Q: What does HSE06 give for a (110)-oriented Mn₂NiAl₃ surface (No. 123) (3.9 Å film) (remark: doubtful: it includes the strain energy of another functional's geometry)?
A: The E_surf is 1.32 J m⁻².

Task: estimate the r2SCAN result for the (11-20) surface of HfTi3As2P2 (P3m1) (3.6 Å film).
Answer: E_surf 1.21 J m⁻²

Task: estimate the PBEsol result for the (0001) surface of Ti3W4 (R-3m) (19.0 Å film).
Answer: E_surf 3.34 J m⁻²

Task: estimate the PET-OMat-S (machine-learned potential) result for a (100)-oriented SnAs surface (No. 107) (4.0 Å film).
Answer: E_surf 0.41 J m⁻²

Task: estimate the r2SCAN+SOC result for the (100) surface of In3Al2As4Sb (Imm2) (8.5 Å film) (remark: doubtful: it includes the strain energy of another functional's geometry).
Answer: E_surf 0.60 J m⁻²

Q: What does r2SCAN+rVV10 give for a (11-20)-oriented BaPdNiZn surface (No. 160) (8.6 Å film)?
A: The E_surf is 1.09 J m⁻².

Task: estimate the HISS result for a (11-20)-oriented SrAgP surface (No. 194) (6.5 Å film) (remark: doubtful: it includes the strain energy of another functional's geometry).
Answer: E_surf 1.00 J m⁻²

Task: estimate the HSE06 result for a (11-20)-oriented Cd₃HgTe₄ surface (No. 156) (6.9 Å film).
Answer: E_surf 0.19 J m⁻²

Task: estimate the LDA result for a (110)-oriented Ti₂CrZn surface (No. 123) (10.8 Å film) (remark: doubtful: it includes the strain energy of another functional's geometry).
Answer: E_surf 2.33 J m⁻²

Q: What does r2SCAN+SOC give for the (110) surface of Cu2SnS2Se (Cmc21) (11.6 Å film)?
A: The E_surf is 0.44 J m⁻².

Q: What does HSE06 give for a (001)-oriented Ca₂SiO₄ surface (No. 15) (5.9 Å film)?
A: The E_surf is 0.67 J m⁻².

Q: What does BEEF-vdW give for the (100) surface of Th2Pd2In (P4/mbm) (11.7 Å film) (remark: doubtful: it includes the strain energy of another functional's geometry)?
A: The E_surf is 1.48 J m⁻².

Q: What does PBEsol give for a (001)-oriented BaIr₄Ge₆ surface (No. 121) (9.0 Å film)?
A: The E_surf is 1.15 J m⁻².

Task: estimate the HSEsol result for a (100)-oriented Ta₃W₂Mo₃ surface (No. 71) (8.0 Å film) (remark: doubtful: it includes the strain energy of another functional's geometry).
Answer: E_surf 4.01 J m⁻²

Q: What does r2SCAN give for the (110) surface of Rh5Cu (P4/mmm) (5.7 Å film)?
A: The E_surf is 2.51 J m⁻².

Task: estimate the HSE12 result for the (111) surface of Rb2ReI6 (Fm-3m) (19.4 Å film) (remark: not the ground state; doubtful: it includes the strain energy of another functional's geometry).
Answer: E_surf 0.04 J m⁻²

Q: What does MS0 give for a (110)-oriented Ca₃Mg₄La surface (No. 123) (13.8 Å film) (remark: doubtful: it includes the strain energy of another functional's geometry)?
A: The E_surf is 0.64 J m⁻².

Task: estimate the HSE06 result for a (001)-oriented Pd₃AgZn surface (No. 12) (14.1 Å film) (remark: doubtful: it includes the strain energy of another functional's geometry).
Answer: E_surf 1.23 J m⁻²

Q: What does HSE06 give for a (100)-oriented Hg₂Zn₃S₅ surface (No. 44) (7.8 Å film)?
A: The E_surf is 0.31 J m⁻².

Q: What does SevenNet-l3i5 (machine-learned potential) give for a (010)-oriented BaPtBi₃ surface (No. 31) (13.1 Å film)?
A: The E_surf is 0.16 J m⁻².

Task: estimate the HSE06 result for a (111)-oriented MnIr₃ surface (No. 221) (4.4 Å film) (remark: doubtful: it includes the strain energy of another functional's geometry).
Answer: E_surf 1.98 J m⁻²

Q: What does PET-OMat-S+D3(BJ) (machine-learned potential) give for the (11-20) surface of RbLaSe2 (R-3m) (17.6 Å film)?
A: The E_surf is 0.68 J m⁻².

Task: estimate the mBEEF result for a (100)-oriented HfTi₂C surface (No. 65) (6.9 Å film) (remark: doubtful: it includes the strain energy of another functional's geometry).
Answer: E_surf 1.84 J m⁻²

Q: What does HSE06 give for a (010)-oriented NiGeP₃ surface (No. 9) (21.1 Å film) (remark: doubtful: it includes the strain energy of another functional's geometry)?
A: The E_surf is 0.68 J m⁻².

Task: estimate the PBEsol result for a (100)-oriented Zr₂FeSi₂ surface (No. 127) (6.1 Å film).
Answer: E_surf 2.35 J m⁻²

Q: What does HSE06 give for a (311)-oriented L12 FePd₃ surface (No. 221) (6.9 Å film) (remark: doubtful: it includes the strain energy of another functional's geometry)?
A: The E_surf is 1.64 J m⁻².

Q: What does PBEsol give for a (10-10)-oriented Zr₆CO₂ surface (No. 162) (19.5 Å film)?
A: The E_surf is 1.74 J m⁻².

Q: What does HSE06 give for the (11-20) surface of TaW3N4 (P-6m2) (4.3 Å film) (remark: doubtful: it includes the strain energy of another functional's geometry)?
A: The E_surf is 2.40 J m⁻².

Task: estimate the r2SCAN+D3(BJ)-ATM result for a (11-20)-oriented Hf₄C₂SbAs surface (No. 187) (8.4 Å film) (remark: doubtful: it includes the strain energy of another functional's geometry).
Answer: E_surf 2.16 J m⁻²

Task: estimate the HISS result for a (100)-oriented perovskite InCrO₃ surface (10.7 Å film) (remark: not the ground state; doubtful: it includes the strain energy of another functional's geometry).
Answer: E_surf 1.75 J m⁻²

Task: estimate the HSEsol result for a (010)-oriented BaCaZn surface (No. 12) (6.7 Å film) (remark: doubtful: it includes the strain energy of another functional's geometry).
Answer: E_surf 0.46 J m⁻²

Q: What does WC give for the (100) surface of AgCuF3 (Pnma) (5.5 Å film) (remark: doubtful: it includes the strain energy of another functional's geometry)?
A: The E_surf is 0.42 J m⁻².